DFT results

hydroxylated anatase TiO2(001), with 4.7 terminal OH per nm², after adsorbing 3.1 HF per nm², 1.28 nm² cell; r2SCAN+rVV10; average Bader charge before modification on lifted surface O bonded to 1 added H -1.17 e; mean Bader charge on the modified surface, lifted O bonded to 1 added H -1.21 e
isolated Rh⁰–Pd⁰ atom pair, lowest state found, φ defined by V(r) = (Z_1Z_2e²/4πε_0r)φ(r); scalar-relativistic r2SCAN (remark: not checked against measurements); screening function at an interatomic distance of 0.35 Å 0.0968; screening function at an interatomic distance of 0.4 Å 0.0757; screening function at an interatomic distance of 0.45 Å 0.0607; screening function at an interatomic distance of 0.5 Å 0.0497; screening function at an interatomic distance of 0.6 Å 0.0340; screening function at an interatomic distance of 0.7 Å 0.0229
silanol-terminated SiO₂ (α-cristobalite, (101) face) with 4.9 single ≡Si–OH sites per nm², O atom (in C6H19HfInN3O2; bonded to Hf and In; accepting an H bond from O) of the adsorbed product of the step In-O-H* + Hf(NMe2)4 → In-O-Hf(NMe2)3* + HNMe2 (earlier: InMe3 binds at O-H and loses Me as CH4, then H2O replaces the grafted group's Me with OH, releasing CH4 (twice)), surface concentration Γ = 0.61 nm⁻²; HSE06 ΔSCF on r2SCAN+rVV10 geometries (remark: its lab check passed, but had no case like this; the product may have lower forms); O 1s XPS binding energy referred to the vacuum level of the surface before adsorption and calibrated to a single measured peak 536.04 eV; ΔBE(O 1s) vs. the substrate peak -1.91 eV
amorphous Si₃N₄, surface groups: 4.3 NH₂/nm² + 4.3 NH/nm², tricarbonyl(trimethylenemethane)ruthenium adsorbed on a full inhibitor layer of 2,2,6,6-tetramethyl-3,5-heptanedione (enol) (bound by Hthd + NH2* → C11H19O2* + NH3; 1.7 per nm²), 1.16 nm² of surface per supercell; ωB97M-V//r2SCAN+rVV10 (remark: not checked against measurements; one patch of a glass that a learned potential made; the slab has a lower form); ΔE_ads for the molecularly adsorbed state (negative = stable) -0.59 eV